DFT results

Calculations on interstitial H in TaSi2 (space group P6222) (under 1 bar of H2, if no compound forms) with RPBE on rescaled r²SCAN geometries (remark: not checked against measurements) yield a log₁₀ solubility of H (H/host atomic ratio) at 100 °C of -18.6, a log₁₀ solubility of H (H/host atomic ratio) at 400 °C of -12.0 and a log₁₀ solubility of H (H/host atomic ratio) at 800 °C of -8.9.